Simulation summary

formula, system, theory, remark, transition level ε(1+/0) measured down from the CBM [eV], transition level ε(0/1−) measured down from the CBM [eV], transition level ε(1+/1−) measured from the VBM [eV], transition level ε(1+/0) measured from the VBM [eV], transition level ε(0/1−) measured from the VBM [eV]
N_O defect in melt-quenched amorphous InGaZnO4 (quench rate: 270 K/ps), "where the removed O had bonds to Ga (1.84 Å), Zn (1.98 and 2.15 Å) and In (2.20 Å)", HSE06 (relaxed in HSE06), "a learned potential made the glass; not checked against measurements, and a related check on crystals missed; one site in one model", 1.32, 1.05, 1.36, 1.22, 1.49